Compound; Case; Functional; Remark; Result
transition state of the gas-phase reaction Hf(MeCp)2(CH3)2 + HOSiH2OSiH2OH → Hf(OSiH2OSiH2OH)(MeCp)(CH3)2 + MeCpH; "singlet path, step 2 of 2; path: direct proton transfer from the second OH; second reactant: a molecular model of a pair of neighbouring silanols; surface modeled: silica; MeCpH: 1-methylcyclopentadiene"; ωB97X-D3(BJ); -; "Hf–C distance (bond broken in the reaction) 4.30 angstrom; MBO(Hf–C) for the bond broken during the reaction 0.00; H-O distance (shorter bond that the reaction breaks) 1.26 Å; H-O Mayer bond order (shorter bond that the reaction breaks) 0.38; H-O distance (longer bond that the reaction breaks) 2.70 Å; H-O Mayer bond order (longer bond that the reaction breaks) 0.00"
the gas-phase reaction HfCp2Cl2 + SiH(OSiH3)3 → Hf(Si(OSiH3)3)CpCl2 + CpH; "second reactant: a molecular model of a hydride; surface modeled: silica"; ωB97X-D3(BJ); -; "Hf–C bond distance (reacting bond, first reactant) 2.48 angstrom; Mayer bond order in reactant 1 of the Hf–C bond involved in the reaction 1.80; Hirshfeld stockholder charge of the first reactant's hafnium atom 0.51 e; r(H-Si) for the reacting bond of reactant 2 1.47 angstrom; Mayer bond order of the reacting H-Si bond in the second reactant 0.97"
reactant complex of the gas-phase reaction HfCpCl3 + SiF(OSiH3)3 → HfCl3F + Si(OSiH3)3(cyclo[CHCHCHCHCH]); "singlet; second reactant: a molecular model of a fluoride; surface modeled: silica"; ωB97X-D3(BJ); -; "Hf–C distance (bond broken in the reaction) 2.47 angstrom; MBO(Hf–C) for the bond broken during the reaction 1.87; Si–F distance (bond broken in the reaction) 1.60 angstrom; MBO(Si–F) for the bond broken during the reaction 1.10; Hf–F distance (bond formed in the reaction) 3.43 angstrom; Hf–F Mayer BO (bond made in the reaction) 0.03"
gaseous Hf(iPr)Cl3⁺; doublet, cation of: trichloro(isopropyl)hafnium; ωB97X-D3(BJ); -; "hafnium–carbon distance (centre to ligand) 2.383 angstrom; hafnium–chlorine distance (centre to ligand) 2.279 angstrom; C-Hf-Cl bond angle (min.) 100 degrees; max. bond angle C-Hf-Cl 110 degrees; θ_min(Cl–Hf–Cl) 111 degrees; largest angle subtended at Hf by two Cl atoms 115 degrees"
transition state of the gas-phase reaction HfCpCl3 + Si(OOH)(OSiH3)3 → Hf(OOSi(OSiH3)3)Cl3 + CpH; "singlet path; second reactant: a molecular model of a hydroperoxide; surface modeled: silica"; ωB97X-D3(BJ); another of the model's groups binds in the highest saddle, which may lie too low; "Hf···C separation in the bond undergoing cleavage 2.51 angstrom; Mayer bond order for the Hf-C bond being cleaved 0.76; H···O separation in the bond undergoing cleavage 1.24 angstrom; Mayer bond order for the H-O bond being cleaved 0.41; length of the forming Hf–O bond 2.17 angstrom; Mayer bond order of the incipient Hf···O bond 0.50"
reactant complex of the gas-phase reaction Hf(CH3O)3Cp + C6H5OH → Hf(OC6H5)(CH3O)3 + CpH; "singlet; second reactant: a molecular model of a phenolic hydroxyl; surface modeled: an oxidised carbon mask, or a resist"; ωB97X-D3(BJ); -; "Hf–C distance (bond broken in the reaction) 2.51 angstrom; MBO(Hf–C) for the bond broken during the reaction 1.61; H–O distance (bond broken in the reaction) 0.98 angstrom; MBO(H–O) for the bond broken during the reaction 0.92; Hf–O distance (bond formed in the reaction) 3.87 angstrom; Hf–O Mayer BO (bond made in the reaction) 0.03"
gaseous Hf(CH2Ph)Cl3; name: (benzyl)trichlorohafnium; ωB97X-D3(BJ); -; "hafnium–carbon distance (centre to ligand) 2.222 angstrom; distance from the Hf centre to the nearest ligand Cl atom 2.331 angstrom; longest Hf(center)–Cl(ligand) distance 2.359 angstrom; C-Hf-Cl bond angle (min.) 101 degrees; max. bond angle C-Hf-Cl 125 degrees; θ_min(Cl–Hf–Cl) 104 degrees"
gas-phase reaction Hf(CH3)2Cp2 + SiH3OH → Hf(OSiH3)(CH3)2Cp + CpH; "second reactant: a molecular model of a lone silanol, in its smallest model; surface modeled: silica"; ωB97X-D3(BJ); -; "Hf–C bond distance (reacting bond, first reactant) 2.50 angstrom; Mayer bond order in reactant 1 of the Hf–C bond involved in the reaction 1.67; Hirshfeld stockholder charge of the first reactant's hafnium atom 0.53 e; r(H-O) for the reacting bond of reactant 2 0.96 angstrom; Mayer bond order of the reacting H-O bond in the second reactant 0.94"